DFT results

Formula  Symmetry  Theory  Result
AsMn2PSr  I4mm  r2SCAN  me* 0.84 m_0
YZn12  I4/mmm  r2SCAN  CIELAB lightness L* 85; color coordinate a* -3; b* coordinate in CIELAB colour space -4; chroma in the CIE L*a*b* colour space 5
ScAuSi  P-62m  r2SCAN  average QTAIM charge of Sc 1.59 e; average QTAIM charge of Au -1.15 e; average QTAIM charge of Si -0.44 e
CrO12P4  C2/c  r2SCAN+U  elastic modulus c11 120 GPa; elastic modulus c12 19.9 GPa; elastic modulus c13 -19.2 GPa; elastic modulus c22 85.0 GPa; elastic modulus c23 -19.8 GPa; elastic modulus c33 52.5 GPa